{"formula": "CuPS4", "sg": "No. 15", "xc": "r²SCAN+rVV10", "G [GPa]": 7.4, "tensile modulus [GPa]": 19.5, "Poisson ratio (ν)": 0.31, "density [g/cm³]": 2.56, "bulk modulus of elasticity [GPa]": 11.1, "universal anisotropy index A^U": 20}
{"formula": "Ti2Ru", "sg": "Cmcm", "xc": "r²SCAN", "G [GPa]": 90.7, "tensile modulus [GPa]": 232, "Poisson ratio (ν)": 0.28, "density [g/cm³]": 7.17, "bulk modulus of elasticity [GPa]": 175, "universal anisotropy index A^U": 0.16}